Simulation summary

an SnS-type monolayer of GeSe (at +2% strain along the armchair axis with the other axis held, uniform polarization reversal at fixed lattice, s is the path length over all atoms) was studied in r2SCAN+rVV10 (remark: not checked against measurements; the gap closes away from the polar form, so it's sensitive to the k-mesh), where its ΔE at s = 0.21 Å relative to the starting configuration equals 76.0 meV per 4-atom cell, its ΔE at s = 0.43 Å relative to the starting configuration equals 324.9 meV per 4-atom cell, its ΔE at s = 0.65 Å relative to the starting configuration equals 457.3 meV per 4-atom cell, its ΔE at s = 0.98 Å relative to the starting configuration equals 274.0 meV per 4-atom cell and its ΔE at s = 1.28 Å relative to the starting configuration equals 229.1 meV per 4-atom cell.